[r2SCAN+rVV10] thorium monotelluride (111) on a rhombohedral alumina(0001) substrate: interfacial dipole = 0.75 eV
[r2SCAN+rVV10] C18H42O2OsP2 (P-1, No. 2): Os-site Vzz = 50.1 ×10²¹ V/m², EFG asymmetry parameter η at the Os site = 0.80, magnitude of the Os quadrupole coupling constant = 1043 MHz, highest nuclear quadrupole resonance frequency of osmium = 574 MHz
[r2SCAN] BaGa4Ir2Pd (R-3m, No. 166), 193Ir Mössbauer parameters: electric quadrupole splitting at the iridium nucleus = 0.31 mm/s, Ir-site Vzz = 2.02 ×10²¹ V/m², EFG asymmetry parameter η at the Ir site = 0.00
[r2SCAN] Ga3IrNiRhTi3 (P-6, No. 174): magnitude of the Ir quadrupole coupling constant = 486 MHz, highest nuclear quadrupole resonance frequency of iridium = 243 MHz
[r2SCAN with HSE06 band edges] FO3TaZn (P-1, No. 2), W_Ta center, in the growth that favours it most: defect formation energy of the +1 charge state for EF at the valence band edge = -3.38 eV, defect formation energy of the 0 charge state for EF at the valence band edge = 0.88 eV, defect formation energy of the -1 charge state for EF at the valence band edge = 5.97 eV, defect formation energy of the -2 charge state for EF at the valence band edge = 11.99 eV, defect formation energy of the -3 charge state for EF at the valence band edge = 17.53 eV
[r2SCAN with HSE06 band edges] AlGaAs2(001)/Mg2La interface (remark: this method failed its lab check): Ec − EF at the interface = 0.43 eV, EF − Ev at the interface = 1.31 eV
[r2SCAN] Al2AuPd3 (P2_1/m, No. 11): Au-site Vzz = -12.8 ×10²¹ V/m², EFG asymmetry parameter η at the Au site = 0.32, magnitude of the Au quadrupole coupling constant = 169 MHz, highest nuclear quadrupole resonance frequency of gold = 85.7 MHz
[r2SCAN+rVV10] antimony(0001)/lithium metasilicate (100) (lithium metasilicate type) interface: interlayer distance at the interface = 2.94 Å
[r2SCAN+rVV10] AuBrF6 (P2_1, No. 4), 197Au Mössbauer parameters: electric quadrupole splitting at the gold nucleus = -2.90 mm/s, Au-site Vzz = -27.3 ×10²¹ V/m², EFG asymmetry parameter η at the Au site = 0.06
[r2SCAN with HSE06 band edges] Ba3Sn2O7 (I4/mmm), interstitial Sn, in the growth that favours it most (remark: further charges may be stable): formation energy for EF in the middle of the band gap = 2.71 eV
[r2SCAN] Mg14O16VZn (Pmmm, No. 47): velocity of the slowest spin waves = 0.48 km s⁻¹
[r2SCAN with spin–orbit coupling] Bi2CaMnO6 (R3, No. 146): magnetocrystalline anisotropy energy per unit volume = 0.094 MJ/m³, MCA energy = 0.078 meV per magnetic atom